Calculated properties

Crystal	Symmetry	System	Functional	Remark	Result
diamond-structure Ge (Fd-3m) in which Bi replaces 1.56% of the atoms (N_Bi = 6.8×10²⁰ cm⁻³)	-	periodically doped with neutral impurities, r2SCAN cell parameters from before doping, excluding SOC, CB edge read at the L point	r2SCAN	the same calculation in HSE06 missed its lab check	rise of the absorption edge (undoped host with as many electrons in rigid bands) 0.504 eV; optical effective mass (undoped host with as many electrons in rigid bands) 0.167 m_e; unscreened plasma energy (undoped host with as many electrons in rigid bands) 2.37 eV
GaN (gallium nitride)	-	Mo in an interstitial position (Mo_i), net magnetization 2 μB (q = +4), 3 μB (q = +3), metastable geometry for q = +4	DD-r2SCAN	-	transition level above valence band (+4/+3) 0.48 eV; transition level below conduction band (+4/+3) 3.21 eV
amorphous InGaZnO4 with a low mass density of 5.53 g cm⁻³	-	Ga atom (bonded to 4 O; 3.44 Å from the defect) at an O vacancy (charge 0; the missing O was bonded to 3 In and 1 Ga; nearest metals In at 1.5 Å, Ga at 1.8 Å, In at 2.6 Å, In at 2.7 Å and Ga at 3.2 Å)	LAK on r2SCAN geometries	such values missed their lab check; a learned potential made the glass; includes a lasting rearrangement of the glass	quadrupole coupling C_Q of ⁷¹Ga -15.2 MHz
NiAl (nickel monoaluminide)	Pm-3m	unsupported (100) film with a thickness of 0.72 nm, made, conduction along [010] at 300 K, ordered array of 6.1 hydrogen adatoms per nm² on the upper face of 5 atomic layers ending in aluminum on both sides	RPBE on rescaled r2SCAN geometries	not checked against measurements	ballistic conductance per width (Fermi level shifted by -0.2 eV) 7.85 G₀/nm; ballistic conductance per width (Fermi level shifted by -0.1 eV) 7.13 G₀/nm; ballistic conductance per width (Fermi level shifted by +0.1 eV) 8.02 G₀/nm; ballistic conductance per width (Fermi level shifted by +0.2 eV) 8.13 G₀/nm
elementary step AlH3F* + TaF4* → TaHF4* + AlH2F* on Al-terminated Al3Ta(110)	-	-	rev-vdW-DF2	this method missed its lab check; the saddle is mainly another motion than the bond's breaking	activation barrier from the separately adsorbed reactants 0.32 eV
Hf0.5Zr0.5O2 in the tetragonal P42/nmc phase with 6.25% titanium substitution on the cation sublattice	-	Hf15Zr15Ti2O64 SQS supercell, one configuration, matched to the polar phase's (001) plane at -2% biaxial strain, own lowest-energy orientation	r2SCAN+rVV10	this method missed its lab check; functionals disagree widely	mean static permittivity (at fixed strain) 45.1; static permittivity normal to the film (at fixed strain, with its fourfold axis in the film's plane) 64.7; lowest principal static permittivity (at fixed strain) 18.6; middle principal static permittivity (at fixed strain) 48.3; highest principal static permittivity (at fixed strain) 68.4
amorphous Si3N4 with 4.3 NH2 and 4.3 NH per nm²	-	Mo(CO)6 adsorbed on a full inhibitor layer of benzotriazole (bound by benzotriazole + NH2* → C6H4N3* + NH3; 3.4 per nm²), less one molecule per cell,, 1.16 nm² cell	rev-vdW-DF2//r2SCAN+rVV10	not checked against measurements; one patch of a glass that a learned potential made; the slab has a lower form	molecular adsorption energy (negative if bound) -0.54 eV
interstitial H in amorphous In2O3	-	charge -1, as a hydroxyl whose O is bonded to In at 2.24 Å, In at 2.27 Å, with the next O 2.04 Å from H	r2SCAN	a learned potential made the glass; this method's wavenumbers just missed their lab check	harmonic O-H stretch wavenumber 3386 cm-1; O-H bond length 0.985 Å; Bader charge of H 0.59 e
an isolated pair of neutral Ne and Mg atoms	-	lowest electronic state found, relative to the separate atoms	scalar-relativistic r2SCAN	not checked against measurements	interaction energy (0.35 Å apart) 840.9 eV; interaction energy (0.4 Å apart) 594.3 eV; interaction energy (0.45 Å apart) 432.7 eV; interaction energy (0.5 Å apart) 324.7 eV; interaction energy (0.6 Å apart) 200.4 eV; interaction energy (0.7 Å apart) 138.3 eV
Si (silicon)	Fd-3m	30° Shockley partial dislocation with an Ta interstitial, Burgers vector 1/6⟨112⟩, line along ⟨110⟩, glide plane (111), core structure: glide set, with its core atoms paired along the line, one defect per 15.4 Å of line	HSE06 on r2SCAN geometries	the same calculation in r2SCAN missed its lab check	binding energy to the dislocation (positive if they attract, Fermi level at mid-gap, charge +1 at the core and 0 in the bulk) 0.32 eV; binding energy to the dislocation (positive if they attract, charge +1) 0.34 eV; binding energy to the dislocation (positive if they attract, charge 0) 0.26 eV; binding energy to the dislocation (positive if they attract, charge -1) 0.19 eV
amorphous In-Ga-Zn oxide (In:Ga:Zn = 2:1:1)	-	Ga atom (bonded to 4 O at 1.87 to 1.93 Å), defect-free, quenched sample 3	r2SCAN	such values missed their lab check; a learned potential made the glass	quadrupole coupling C_Q of ⁷¹Ga 26.5 MHz; field-gradient asymmetry η 0.66
vacancy-compensated Gd-doped Pca2₁ Hf0.5Zr0.5O2, Gd on 6.25% of cation sites and vacancies on 1.56% of O sites	-	zero stress, single Hf15Zr15Gd2O63 SQS, single domain, axis 1 ∥ long axis, axis 3 ∥ P (fluorite reference)	r2SCAN	not checked against measurements	elastic constant C11 350 GPa; elastic constant C22 379 GPa; elastic constant C33 377 GPa; elastic constant C23 125 GPa; elastic constant C13 107 GPa; elastic constant C12 138 GPa